compound; space group; system; functional; remark; strain normal to the (110) plane [%]
SrPbRu2O6; I-42m; +0.5% biaxial strain in the (110) plane; PBEsol; -; -0.420
LaCuOSe; P4/nmm; +2% biaxial strain in the (110) plane; PBE; doubtful; -1.523
Ba2FeNbO6; P4/mmm; -1% biaxial strain in the (110) plane; PBEsol; not the ground state; 0.611
CaCoNiAs2; I-4m2; +1% biaxial strain in the (110) plane; PBEsol; -; -1.217
ScAlN2; P4/mmm; +0.8% biaxial strain in the (110) plane; PBEsol; -; -0.477
RuIrO4; P-42_1m; -3% biaxial strain in the (110) plane; r2SCAN; -; 1.661
YInF6; P4/mmm; +0.75% biaxial strain in the (110) plane; r2SCAN; -; -0.747
Ba2TiSnO6; P4/mmm; -2% biaxial strain in the (110) plane; r2SCAN; -; 1.456
AlInB2Sb4; P-4m2; -1% biaxial strain in the (110) plane; PBE; -; 0.963
Pb2ZrSnO6; P4mm; +1% biaxial strain in the (110) plane; PBEsol; -; -0.778
NaMnAs; P4/nmm; +1.2% biaxial strain in the (110) plane; PBEsol; -; -0.537
ordered Fe2Sb0.5As0.5; P4mm; -2.4% biaxial strain in the (110) plane; PBEsol; -; 3.014